Simulation summary

antipolar orthorhombic (Pbca) HfO2 with Nb on 6.25% of the cation sites and N on 3.12% of the anion sites, stress-free, one quasi-random Hf30Nb2O62N2 cell / r²SCAN+rVV10 / CN_eff(Nb) 6.2 / mean bond length of niobium atoms 2.058 angstrom / CN_eff(Hf) 6.9 / mean bond length of hafnium atoms 2.135 angstrom / CN_eff(N) 2.9 / mean bond length of nitrogen atoms 2.018 angstrom
Hf0.5Zr0.5O2 + 12.5 at.% Al + 12.5 at.% Nb (cation basis), orthorhombic Pbca, antipolar, zero stress, one Hf12Zr12Al4Nb4O64 special quasirandom structure (SQS) / r²SCAN+rVV10 / CN_eff(Nb) 6.6 / mean bond length of niobium atoms 2.044 angstrom / CN_eff(O) 3.3 / mean bond length of oxygen atoms 2.093 angstrom